DFT results

DFT (r2SCAN) run on SrAcAl in P6_3/mmc finished: magnetic moment = 0.00 μB/atom
DFT (r2SCAN) run on DyPtBi in F-43m, interstitial I (remark: 4f moments left out) finished: single-atom iodine binding energy in the host = -3.57 eV, relaxation volume of one I interstitial = 33.8 Å3, Δμ_tot of the cell upon incorporation of a single I atom = 0.00 μ_B
DFT (r2SCAN) run on Mn2CoAl in F-43m, (1 1 0) surface finished: O adsorption energy (r2SCAN) = -1.37 eV, C adsorption energy (r2SCAN) = 1.85 eV, r2SCAN adsorption energy of C relative to that of O = 3.224 eV
HSE06, of the electrons alone, at long wavelengths run on ZnMnGeO4 in Pnma finished: refractive index = 1.872, optical birefringence = 0.079
DFT (r2SCAN) run on K2AgNbS4 in Fddd finished: density = 3.02 g/cm^3, signed distance to the hull of all other phases (positive above) = -2 meV atom⁻¹, cohesive energy (E_coh) = 4.03 eV atom⁻¹
an optimally tuned hybrid (PBE-based) run on Ca4Bi2O in I4/mmm finished: tuned short-range Fock exchange fraction α = 35.3 %, mean-square spread of the Wannier orbital chosen for optimal tuning = 3.85 Å²
r2SCAN+rVV10 run on epsilon-FeSi in P2_13 finished: calculated VBM–CBM gap = 0.00 eV [expt.: band gap = 0.05 eV (B20, at low temperature, approximate)]
DFT (r2SCAN) run on FeCo4Ni7 in P-1 finished: average volume per atom = 10.7 Å³/atom
DFT (LDA) run on Sc3RhSi3 in Pnma, compare: mixture finished: DFT-LDA atomic volume = 16.28 Å³/atom, formation energy in the local density approximation = -1.046 eV atom⁻¹, maximum local magnetic moment (LDA) = 0.00 μ_B
the study of adsorption in BEEF-vdW (on RPBE's structures) run on Mg2Zr2Ag in I4/mmm, (1 1 0) surface finished: BEEF-vdW ensemble uncertainty in the H adsorption energy = 0.08 eV
hybrid DFT (HSE06) run on Y2CS in R-3m finished: magnetic moment = 0.00 μB/atom
DFT (r2SCAN) run on GdHg5 in Cmmm finished: maximum local moment m_max = 7.21 μ_B, μ0M = 0.00 T, modulus of the electron spin polarization P(EF) = 0.00 %, energy change from FM to the most stable non-FM ordering = -12 meV per magnetic atom
r2SCAN+rVV10 run on Al2MoO6 in P4_2/mnm finished: bulk modulus K = 239 GPa
DFT (r2SCAN) run on Nd3Ni6Ga2 in Im-3m finished: average volume per atom = 16.5 Å³/atom
hybrid DFT (HSE06) run on stannite CuZn2InS4 finished: average volume per atom = 20.7 Å³/atom
a hydrogen-like model (on r2SCAN's band mass) run on 3C-SiC, point defect P_Si (remark: a hydrogen-like estimate) finished: ionisation energy of the defect's deepest level with respect to the nearer band edge (HSE06) = 0.04 eV, P donor level below the conduction band minimum (HSE06) = 0.04 eV